Computed values

Q: What does harmonic transition-state theory on optB88-vdW//rev-vdW-DF2 give for the surface step cyclo[CH(SiH)CHCHCHCH]* → (Cp)* + SiH* on the Si-terminated C54-TiSi2(111) surface (remark: the same calculation in rev-vdW-DF2 missed its lab check on barriers; the surface itself rearranges)?
A: The lg(k_rev/s⁻¹) at 300 °C, site-normalised, unit coverages is 7.3.

Q: What does harmonic transition-state theory on RPBE//rev-vdW-DF2 give for the elementary step NH3* + F* → NH2* + HF* on Al/Rh-terminated RhAl(110)?
A: The lg(k_rev/s⁻¹) at 300 °C, site-normalised, unit coverages is 9.3.

Q: What does harmonic transition-state theory on optB88-vdW//rev-vdW-DF2 give for the surface step Al(Me-amd)(CH3)2(ads) → Al(Me-amd)(CH3)(ads) + CH3(ads) on the Al/Co termination of CoAl(110) (Me-amd: N,N'-dimethylacetamidinate) (remark: the same calculation in rev-vdW-DF2 missed its lab check on barriers)?
A: The lg(k_rev/s⁻¹) at 300 °C, site-normalised, unit coverages is 8.0 and the base-10 logarithm of the reactive sticking coefficient at 300 °C is 0.0.

Task: estimate the harmonic transition-state theory on rev-vdW-DF2 result for the dissociation of adsorbed BBB into adsorbed B2 and B on the Ni/Si-terminated NiSi(111) surface (remark: this method missed its lab check on barriers; the saddle has no imaginary mode on a rigid slab; the barrier may be too low, as DFT didn't follow the whole path).
Answer: lg(k_rev/s⁻¹) at 300 °C, site-normalised, unit coverages 3.3

Q: What does harmonic transition-state theory on r2SCAN+rVV10//rev-vdW-DF2 give for MoO2I2* dissociation to MoOI2* + O* at the (111) surface of molybdenum (remark: the same calculation in rev-vdW-DF2 missed its lab check on barriers; a bond is so stretched that an adsorbate may be little more than its pieces; a lower minimum than the products' lies just after the saddle; it probably has a faster way to split)?
A: The lg(k_rev/s⁻¹) at 300 °C, site-normalised, unit coverages is 7.7.

Task: estimate the harmonic transition-state theory on optB88-vdW//rev-vdW-DF2 result for the reaction SiH2Cl2* → SiH2Cl* + Cl* on Co(0001) (remark: the same calculation in rev-vdW-DF2 missed its lab check on barriers; it probably has a faster way to split; only an estimate, as no saddle converged; a reactant or product has no intact minimum).
Answer: lg(k_rev/s⁻¹) at 300 °C, site-normalised, unit coverages -3.5

Task: estimate the harmonic transition-state theory on optB88-vdW//rev-vdW-DF2 result for the reaction CH2C* → CHC* + H* on Si-terminated PtSi(011) (axes b < a < c) (remark: the same calculation in rev-vdW-DF2 missed its lab check on barriers).
Answer: lg(k_rev/s⁻¹) at 300 °C, site-normalised, unit coverages 3.5

Task: estimate the harmonic transition-state theory on r2SCAN+rVV10//rev-vdW-DF2 result for the reaction Ru(cyclo[CCH2CH2CHCHCH2CH2CH])(CO)3* → Ru(CO)3* + cyclo[CCH2CH2CHCHCH2CH2CH]* on Ru(0001) (remark: the same calculation in rev-vdW-DF2 missed its lab check on barriers; the saddle is mainly another motion than the bond's breaking).
Answer: lg(k_rev/s⁻¹) at 300 °C, site-normalised, unit coverages 7.8

Q: What does harmonic transition-state theory on r2SCAN+rVV10//rev-vdW-DF2 give for the elementary step Al(C2H5)3* + * → Al(C2H5)2* + C2H5* on Al-terminated Al3Ti(110) (remark: the same calculation in rev-vdW-DF2 missed its lab check on barriers; it probably has a faster way to split; no saddle, as the path falls straight to the products; a reactant or product has no intact minimum; further bonds break past the saddle)?
A: The lg(k_rev/s⁻¹) at 300 °C, site-normalised, unit coverages is 10.3.

Task: estimate the harmonic transition-state theory on r2SCAN+rVV10//rev-vdW-DF2 result for the transfer of one hydrogen atom from adsorbed CH2CHCC to the Mo/N-terminated β-Mo2N(001) surface to leave adsorbed CHCHCC (remark: the same calculation in rev-vdW-DF2 missed its lab check on barriers).
Answer: lg(k_rev/s⁻¹) at 300 °C, site-normalised, unit coverages 8.2

Q: What does harmonic transition-state theory on r2SCAN+rVV10//rev-vdW-DF2 give for the elementary step SiH3OC(CH3)(CHC(CH3)(O))* → SiH2OC(CH3)(CHC(CH3)(O))* + H* over the Co/Si-terminated CoSi(100) slab (remark: the same calculation in rev-vdW-DF2 missed its lab check on barriers; it probably has a faster way to split; the slab's lower magnetic state isn't used)?
A: The lg(k_rev/s⁻¹) at 300 °C, site-normalised, unit coverages is 7.7 and the base-10 logarithm of the reactive sticking coefficient at 300 °C is 0.0.

Task: estimate the harmonic transition-state theory on RPBE//rev-vdW-DF2 result for the elementary step C2H6* → 2CH3* on Ti5Si3(0001) (Si/Ti-terminated) (remark: its magnetic state may differ from rev-vdW-DF2's; the program warned about an electronic state).
Answer: lg(k_rev/s⁻¹) at 300 °C, site-normalised, unit coverages -13.0 and base-10 logarithm of the reactive sticking coefficient at 300 °C -19.4

Q: What does harmonic transition-state theory on optB88-vdW//rev-vdW-DF2 give for N2H4* + Cl* → NH2NH* + HCl* on Ir(111) (remark: the same calculation in rev-vdW-DF2 missed its lab check on barriers)?
A: The lg(k_rev/s⁻¹) at 300 °C, site-normalised, unit coverages is 10.9.

Q: What does harmonic transition-state theory on rev-vdW-DF2 give for the reaction H2* → 2 H* on Al-terminated RuAl(100) precovered with 7.4 Al per nm² (1.07 nm² cell) (remark: this method missed its lab check on clean surfaces' barriers)?
A: The lg(k_rev/s⁻¹) at 300 °C, site-normalised, unit coverages is 7.6 and the base-10 logarithm of the reactive sticking coefficient at 300 °C is -7.1.

Task: estimate the harmonic transition-state theory on optB88-vdW//rev-vdW-DF2 result for SiHI* → SiI* + H* on the Si-terminated (10-11) surface of hexagonal MoSi2 (remark: the same calculation in rev-vdW-DF2 missed its lab check on barriers; no saddle was found on the path).
Answer: lg(k_rev/s⁻¹) at 300 °C, site-normalised, unit coverages 8.3

Q: What does harmonic transition-state theory on r2SCAN+rVV10//rev-vdW-DF2 give for the elementary step Al(CH3)3Cl* + ScCl2* → Al(CH3)2Cl* + Sc(CH3)Cl2* on Al/Sc-terminated Al3Sc(111) (remark: the same calculation in rev-vdW-DF2 missed its lab check on barriers; the saddle is only one stage's, and another may be higher; DFT didn't follow the whole path)?
A: The lg(k_rev/s⁻¹) at 300 °C, site-normalised, unit coverages is 5.2.